DFT results

BaMgAsH(100) (#129), 11.0-Å-thick slab / DFT-PBEsol / ionization energy 3.71 eV
Ru2RhCoAl4 (#166), neutral aluminum antisite on the rhodium site, calculated in a cell of 32 atoms / SG4 / density of states within about 0.4 eV of the Fermi level 0.349 states/eV per atom